At the DFT-r2SCAN level, an O atom (bonded to 2 In and 1 Ga; 3.44 Å from the defect) at interstitial H (charge +1; as a hydroxyl; nearest metals Zn at 2.4 Å, In at 2.6 Å, In at 2.7 Å, In at 2.8 Å and In at 3.4 Å) in a-InGaZnO (In:Ga:Zn = 3:1:1) (remark: not checked against measurements; a learned potential made the glass; without the cell's charged background, about 0.2 eV higher per unit of positive charge; with the core hole its sign may differ) shows an initial-state O 1s binding-energy shift (relative to its element's mean in the defect-free film) of -0.18 eV and an initial-state O 1s binding-energy shift (relative to the same atom without the defect) of 0.00 eV. At the rev-vdW-DF2 level, an adlayer of NH3 on Al-terminated NiAl(100) (1.0 nm² cell) shows a work function (1.0 per nm²) of 3.56 eV, a mean Bader charge per adsorbate (1.0 per nm²) of -0.10 e, a work function (2.0 per nm²) of 3.08 eV, a mean Bader charge per adsorbate (2.0 per nm²) of -0.12 e, a work function (3.0 per nm²) of 2.70 eV and a mean Bader charge per adsorbate (3.0 per nm²) of -0.14 e. At the optB86b-vdW on r2SCAN geometries level, scandium impurity atoms dissolved in CoSi2 (cobalt disilicide) in Fm-3m (Δμi ≤ 0 and vacancy E_f ≥ 0 as the only bounds on the rich limits, no limits from other compounds) (remark: the same calculation in r2SCAN missed its lab check; this route is in doubt) shows an equilibrium activation energy of diffusion by Co vacancies, from its most stable site (Co-rich) of 6.12 eV and an equilibrium activation energy of diffusion by Co vacancies, from its most stable site (Si-rich) of 2.77 eV. At the RPBE//r2SCAN+rVV10 level, the reaction Sc* + 3 F* + iPrOH(g) → Sc vacancy + ScF2(OiPr)(g) + HF(g) at a top Sc atom (originally bonded to 5 F) on ScF3(100) at its fivefold site (1.62 nm² cell) (remark: r2SCAN+rVV10 missed its lab check on which materials etch; includes a rearrangement of the surface; the vacancy's form may be peculiar to r2SCAN+rVV10) shows an overall reaction energy per atom removed of 5.17 eV. According to transition-state theory on r2SCAN+rVV10 with PBEsol's prefactor, a lone Co adatom on the Mo-alloyed Cu(111) surface, with Mo in 25% of top-layer sites (remark: not checked against measurements; functionals disagree on its spin; the added element's arrangement is assumed; the prefactor is assumed, and may be tenfold off) has a rate per path of exchange with a surface atom (25 °C) of 2400 s⁻¹, a rate per path of exchange with a surface atom (100 °C) of 160000 s⁻¹, a rate per path of exchange with a surface atom (250 °C) of 1.9e+07 s⁻¹ and a rate per path of exchange with a surface atom (400 °C) of 2.6e+08 s⁻¹. According to DFT-r2SCAN, an O atom (bonded to 3 In and 1 Ga; 3.18 Å from the defect) at an O vacancy holding two H (charge 0; as two H on metals; the missing O was bonded to 2 In and 2 Ga; nearest metals Ga at 2.2 Å, Ga at 2.2 Å, In at 2.3 Å, In at 2.8 Å and In at 3.4 Å) in amorphous In-Ga oxide (In:Ga = 1:1) (remark: not checked against measurements; a learned potential made the glass; with the core hole its sign may differ) has an initial-state O 1s binding-energy shift (relative to its element's mean in the defect-free film) of 0.15 eV and an initial-state O 1s binding-energy shift (relative to the same atom without the defect) of -0.04 eV. At the r2SCAN+rVV10//rev-vdW-DF2 level, SiClF3(ads) → SiF3(ads) + Cl(ads) on WSi2(112) (tetragonal, Si termination, F precoverage 9.6 nm⁻²) (lateral cell area: 1.24 nm²) (remark: the same calculation in rev-vdW-DF2 missed its lab check on clean surfaces' barriers; the barrier may be too high, as the path starts above the reactants' lowest state; the surface itself rearranges; the layer rearranges into a higher form than its reference, and a lower one may exist; may include a further rebuilding of the surface) shows an energy of the transition state relative to the gas-phase reactant of 1.87 eV and an energy of the transition state less that on the clean surface, both relative to the gas of 1.59 eV. According to DFT-r2SCAN, an O atom (bonded to 4 In; 2.83 Å from the defect) at interstitial H (charge +1; as a hydroxyl; nearest metals In at 2.6 Å, In at 2.7 Å, In at 2.8 Å, In at 2.9 Å and In at 2.9 Å) in In2O3 in the amorphous phase (remark: such values missed their lab check; a learned potential made the glass) has a quadrupole coupling C_Q of ¹⁷O of -1.07 MHz and a field-gradient asymmetry η of 0.53. At the r2SCAN with a full core hole level, an O atom (of a hydroxyl; neighbours Zn at 1.99 Å (which has 5 O), In at 2.25 Å (6 O), In at 2.33 Å (5 O); H at 0.988 Å; 0.99 Å from the defect) at interstitial H (charge +1; as a hydroxyl; nearest metals Zn at 2.5 Å, In at 2.8 Å, In at 2.9 Å, In at 2.9 Å and In at 3.0 Å) in a-InGaZnO (In:Ga:Zn = 10:1:1) (smeared by 1 eV, energy axis anchored to the peak position measured for ZnO) (remark: not checked against measurements; a learned potential made the glass) shows a peak cross-section of the O K-edge absorption (the only peak) of 1.27 Mb. At the harmonic transition-state theory on RPBE//rev-vdW-DF2 level, the reaction SiH4* → SiH3* + H* on Co/Si-terminated CoSi(100) precovered with 3.4 CH2CHCH2 per nm² (1.17 nm² cell) (remark: the layer rearranges into a higher form than its reference, and a lower one may exist; it may split as it lands; the reactant is unbound in this method, so this means little) shows a log10 of the forward rate constant in s⁻¹ (200 °C) of 12.2, a log10 of the forward rate constant in s⁻¹ (300 °C) of 12.4 and a log10 of the forward rate constant in s⁻¹ (400 °C) of 12.5. According to HISS, substitutional gold on the silicon site in zinc-blende silicon carbide (overall spin moment 3 μB when the defect charge is 0, 2 μB when it is -1) (remark: the spin is unsure; this method missed its lab check) has a transition level above valence band (0/-1) of 1.95 eV and a transition level below conduction band (0/-1) of 0.80 eV. At the PBE0-D3(BJ) on r2SCAN+rVV10 geometries level, the reaction Hf-O + H2S → Hf-SH + H-O of one molecule with one Hf-O bond in HfSiO4 glass (for one representative 2.02 Å Hf–O bond, attacked Hf coordinated by 6 O, leaving O by 3 Hf, at 113° and 147° to the breaking bond) (remark: a learned potential made the glass) shows a calculated gap of the cell at Γ (before the molecule comes) of 6.71 eV and a calculated gap of the cell at Γ (with the molecule beside it, before it reacts) of 6.48 eV. At the DFT-r2SCAN level, an O atom (bonded to 3 Ga; 3.18 Å from the defect) at interstitial H (charge +1; as a hydroxyl; nearest metals Ga at 2.4 Å, Ga at 2.5 Å, Ga at 2.9 Å, Ga at 3.1 Å and Zn at 3.3 Å) in a-Ga-Zn-O (cation ratio Ga:Zn = 5:1) (remark: such values missed their lab check; a learned potential made the glass) shows a quadrupole coupling C_Q of ¹⁷O of 4.47 MHz and a field-gradient asymmetry η of 0.59. At the r2SCAN molecular dynamics level, one impact of a neutral 25 eV Ar atom on β-Si3N4(0001) with 6.0 OH and 6.0 NH per nm² (incident along the normal, on a line that passes 1.51 Å from H 1.1 Å above the top and 0.44 Å from H 0.5 Å above the top, slab at 0 K, depths below the host's highest atom, negative above it) (remark: one trajectory, not a mean) shows a gain in potential energy (at 217.4 fs) of 5.52 eV and a gain in potential energy (at 258.2 fs) of 5.39 eV. At the transition-state theory with Eckart tunneling on PW6B95-D3(BJ)//ωB97X-D3(BJ) level, the gas-phase protolysis TiCpCl3 + HI → TiCl3I + CpH (remark: the same calculation in ωB97M-V missed its lab check on rates) shows a log10 of the rate constant in cm³ molecule⁻¹ s⁻¹ (100 °C, high-pressure limit) of -34.8, a log10 of the rate constant in cm³ molecule⁻¹ s⁻¹ (200 °C, high-pressure limit) of -30.6, a log10 of the rate constant in cm³ molecule⁻¹ s⁻¹ (300 °C, high-pressure limit) of -27.8 and a log10 of the rate constant in cm³ molecule⁻¹ s⁻¹ (400 °C, high-pressure limit) of -25.8. At the rev-vdW-DF2 level, the band of the Si-H stretch of SiH2 bonded to N and O (the higher in wavenumber of 2 such; one mode per cell) at the reacting site before the step O-H* + O-SiH2(NEt2)* → (O)2SiH2* + HNEt2 (earlier: SiH2(NEt2)2 binds at O-H and loses NEt2 as HNEt2) on amorphous InGaZnO4 surface carrying 6.9 × 10¹⁴ OH/cm² (A_cell = 1.2 nm²) (remark: not checked against measurements; one small patch, and a learned potential made the glass) shows an infrared intensity (per cell, field normal to the surface) of 0.9 km/mol. At the ωB97X-D3(BJ) level, vapor-phase SiCl2 insertion into a bond of Ti(CH3)Cl3 producing Ti(SiCl3)(CH3)Cl2 shows a reaction entropy at 298 K and 1 bar of -156.2 J/(mol K) and a zero-point contribution to the reaction enthalpy of 2.5 kJ/mol. According to RPBE on r2SCAN geometries, an Zn atom occupying an W site in amorphous W50Si20N30 (arithmetic mean over sites) (remark: not checked against measurements; a learned potential made the glass; the glass settled further at some sites) has a substitution energy (against bulk Zn and bulk W) of 1.03 eV. According to r2SCAN on HSE06 geometries, substitutional iridium on the aluminum site in alpha-alumina in R-3c (charge -2, spin 1, about C3 symmetry, nucleus: O with 4 Al at 1.80 to 2.08 Å, 4.25 Å from the atom with the most spin, mean of 3 alike) (remark: this charge is never the stable one; in a test radical the isotropic part was over 25% off the all-electron value) has an isotropic ¹⁷O hyperfine coupling a of -2.57 MHz and an axial ¹⁷O hyperfine coupling b (A∥ = a + 2b) of -0.30 MHz. At the DFT-r2SCAN level, an O atom (bonded to 2 In and 2 Zn at 1.96 to 2.30 Å) in a-In-Zn-O (cation ratio In:Zn = 1:3) (pristine, quenched model 5) (remark: such values missed their lab check; a learned potential made the glass) shows a quadrupole coupling C_Q of ¹⁷O of -1.93 MHz and a field-gradient asymmetry η of 0.55. According to transition-state theory with Eckart tunneling on r2SCAN-D4//ωB97X-D3(BJ), the gas-phase protolysis Pt(MeCp)(CH3)3 + HBr → Pt(MeCp)(CH3)2Br + CH4 (remark: the same calculation in ωB97M-V missed its lab check on rates) has a log10 of the rate constant in cm³ molecule⁻¹ s⁻¹ (100 °C, high-pressure limit) of -25.0, a log10 of the rate constant in cm³ molecule⁻¹ s⁻¹ (200 °C, high-pressure limit) of -22.6, a log10 of the rate constant in cm³ molecule⁻¹ s⁻¹ (300 °C, high-pressure limit) of -21.1 and a log10 of the rate constant in cm³ molecule⁻¹ s⁻¹ (400 °C, high-pressure limit) of -20.0. According to DFT-r2SCAN, an interfacial N dangling bond backed by three Ga, with H added, in Si3N4 on the polar faces of GaN (1.0 Å into the GaN from its (000-1) nitrogen-face interface with Si3N4 (interface 2)) (remark: one site in one model; a lower structure may be missing; not checked against measurements) has a passivation reaction energy (negative if exothermic) exchanging atoms with H2 molecules (Fermi level at mid-gap of GaN) of -2.02 eV. At the RPBE level, As substituting for Si at the coincidence interface of C54 TiSi2(001) with N-terminated wurtzite AlN(000-1) (one solute atom per 0.79 nm², matched at 4:9 surface cells, rotated by 0.1°, AlN strained by 2.5% and 1.9%, with a the shortest axis and c the longest) (remark: the same calculation in r2SCAN missed its lab check; an idealized interface, with no sites tried inside the AlN; the conductor would break within itself first; the fracture surfaces are metastable) shows a Rice-Wang change in the work of separation per solute atom (negative if embrittling) (solute on the TiSi2 fracture surface) of -1.09 eV. At the DFT-HSE06 level, substitutional zirconium on the tungsten site in 2H-tungsten diselenide in P63/mmc (using elemental reference phases for the atomic chemical potentials) (remark: a hybrid suits this metal reservoir poorly; not checked against measurements) shows a formation energy with Fermi level at valence band top (charge -2) of -0.18 eV.